First-principles data

When NaCl-type HfC is calculated with DFT-PBE, the DOS near E_F (about ±0.4 eV) is 0.148 states/eV per atom. When a neutral C interstitial in monoclinic ordered Zr₀.₅Ti₀.₅H₂ (C2/m) (24-atom cell) is calculated with DFT-r2SCAN, the DOS near E_F (about ±0.4 eV) is 0.352 states/eV per atom. When orthorhombic PtGe is calculated with DFT-r2SCAN, the DOS near E_F (about ±0.4 eV) is 0.246 states/eV per atom. When P incorporated on the B sublattice (site 3 of 3) in ω-WB₂ (1 in 32) is calculated with DFT-r2SCAN, the DOS near E_F (about ±0.4 eV) is 0.278 states/eV per atom. We ran DFT (LDA) on a neutral Si-on-Pt antisite in orthorhombic PtSi (Pnma) (32-atom cell) and found that its DOS near E_F (about ±0.4 eV) is 0.295 states/eV per atom. We ran DFT (LDA) on Bi incorporated on the Si sublattice in cubic MoSi (P2₁3) (25% Bi) and found that its DOS near E_F (about ±0.4 eV) is 0.594 states/eV per atom. We ran DFT-PBEsol on In incorporated on the Pd sublattice in rhombohedral PdNi (R3̄m) (25% In) and found that its DOS near E_F (about ±0.4 eV) is 1.235 states/eV per atom, its spin polarization near the Fermi level is -40.16 % and its maximum site-projected spin moment is 0.471 μ_B. We ran DFT-PBE on monoclinic YB₂C₂ (C2/m) and found that its DOS near E_F (about ±0.4 eV) is 0.172 states/eV per atom. When Fe substituting for Pd in PdAu (R-3m) (1 in 16) is calculated with DFT-PBE, the DOS near E_F (about ±0.4 eV) is 0.683 states/eV per atom, the spin polarization near the Fermi level is -15.06 %, the net spin magnetic moment per cell is 4.069 μ_B and the maximum site-projected spin moment is 3.323 μ_B. We ran DFT-PBEsol on tetragonal Pt₂CuAl (P4/mmm) and found that its DOS near E_F (about ±0.4 eV) is 0.216 states/eV per atom. When a neutral Fe-site vacancy (site 3 of 3) in hexagonal Fe₇Ru (P6̄m2) (24-atom cell) is calculated with DFT-r2SCAN (remark: doubtful: the cells may be in different spin or electronic states, so their differences needn't come from the stated change), the DOS near E_F (about ±0.4 eV) is 1.021 states/eV per atom. We ran DFT (LDA) on rhombohedral V₃BiSb (R3̄m) and found that its DOS near E_F (about ±0.4 eV) is 0.903 states/eV per atom. When a neutral Au-on-In antisite in RbAu4In2 (I4/mcm) (28-atom cell) is calculated with DFT-PBEsol, the DOS near E_F (about ±0.4 eV) is 0.303 states/eV per atom. When a two-dimensional structure of Nb₃S₃TeSe₂ is calculated with DFT (LDA) (remark: doubtful: the average over energy may be far from the value at the Fermi level itself, and can even change the other way), the DOS near E_F (about ±0.4 eV) is 0.716 states/eV per atom. When P substituting for C (next to 6 Ta) in Zr3Ta4C7 (C2/m) (4.76% P) is calculated with LAK, the DOS near E_F (about ±0.4 eV) is 0.268 states/eV per atom. When a neutral P-site vacancy in rhombohedral ZnGePAs (R3m) (28-atom cell) is calculated with DFT-PBE, the DOS near E_F (about ±0.4 eV) is 0.269 states/eV per atom. When tetragonal TiMoPd₂Si₄ (P4/mmm) is calculated with DFT-PBEsol, the DOS near E_F (about ±0.4 eV) is 0.499 states/eV per atom. When neutral Hf on the Ta site in monoclinic HfTa₂NbC₄ (C2/m) (32-atom cell) is calculated with DFT-r2SCAN, the DOS near E_F (about ±0.4 eV) is 0.281 states/eV per atom. When N substituting for C in TaVC (P3m1) (1 in 9) is calculated with DFT-r2SCAN, the DOS near E_F (about ±0.4 eV) is 0.414 states/eV per atom. When Sb incorporated on the Ge sublattice in tetragonal Si₃CGe₂ (I4̄m2) (25% Sb) is calculated with DFT (LDA), the DOS near E_F (about ±0.4 eV) is 0.214 states/eV per atom. When a neutral Se-site vacancy in trigonal ordered NbS₁.₅Se₀.₅ (P3m1) (24-atom cell) is calculated with optB88-vdW (remark: doubtful), the DOS near E_F (about ±0.4 eV) is 0.555 states/eV per atom. We ran DFT (LDA) on ZrTiGe2Si2 (F222) and found that its DOS near E_F (about ±0.4 eV) is 0.377 states/eV per atom. We ran AM05 on neutral Sn on the Si site in trigonal GeSiCSn (P3m1) (36-atom cell) and found that its DOS near E_F (about ±0.4 eV) is 0.105 states/eV per atom. When neutral Li on the Na site in orthorhombic NaLiAu₂Ge₂ (Imm2) (24-atom cell) is calculated with DFT-PBEsol, the DOS near E_F (about ±0.4 eV) is 0.266 states/eV per atom. We ran DFT-r2SCAN on Ga incorporated on the Au sublattice (site 1 of 3) in trigonal Au₂CuSn₃ (P3̄1m) (25% Ga) and found that its DOS near E_F (about ±0.4 eV) is 0.376 states/eV per atom. We ran DFT-PBEsol on monoclinic Mn₃Co₃S₂O₄ (C2/m) and found that its DOS near E_F (about ±0.4 eV) is 0.796 states/eV per atom, its spin polarization near the Fermi level is -23.94 % and its maximum site-projected spin moment is 2.695 μ_B. When neutral Mo on the W site in tetragonal NbWMoSi₆ (I4mm) (36-atom cell) is calculated with DFT-PBE, the DOS near E_F (about ±0.4 eV) is 0.228 states/eV per atom. When Ge incorporated on the Si sublattice (site 5 of 6) in monoclinic ordered Hf₀.₅Ti₀.₅Si (Cm) (12.5% Ge) is calculated with DFT-PBEsol, the DOS near E_F (about ±0.4 eV) is 0.350 states/eV per atom. When Ta incorporated on the W sublattice in trigonal TiWN (P3m1) (1 in 9) is calculated with DFT-PBE, the DOS near E_F (about ±0.4 eV) is 0.433 states/eV per atom. When Ag incorporated on the Mg sublattice in cubic MgIrAl₂ (Fm3̄m) (1 in 8) is calculated with DFT-PBEsol, the DOS near E_F (about ±0.4 eV) is 0.271 states/eV per atom. We ran DFT-r2SCAN on CsCo2As2 (I4/mmm) and found that its DOS near E_F (about ±0.4 eV) is 0.532 states/eV per atom. When Sn substituting for Si (site 2 of 2) in TaTi3Si4 (Pmmm) (6.25% Sn) is calculated with DFT-r2SCAN, the DOS near E_F (about ±0.4 eV) is 0.551 states/eV per atom.